Computed values

compound  space group  case  theory  result
Os₃Ir₂ZnSi₄  R3̄m, no. 166  compare: mixture  DFT (PBEsol)  volume in PBEsol 12.80 Å³ per atom; formation energy in PBEsol -0.410 eV per atom
Li₃Ga₂O₃(BO₃)  Cmc2₁, no. 36  (010) slab, alternative slab cut  r2SCAN+rVV10  surface energy 0.84 J/m²
Sr₃HfGe₂O₉  P3̄m1, no. 164  -  r2SCAN meta-GGA  net magnetic moment 0.00 μB per atom
Ta₄Ru₂Rh₇Pt₇  P4/mmm, no. 123  -  r2SCAN meta-GGA  volume 14.8 Å³ per atom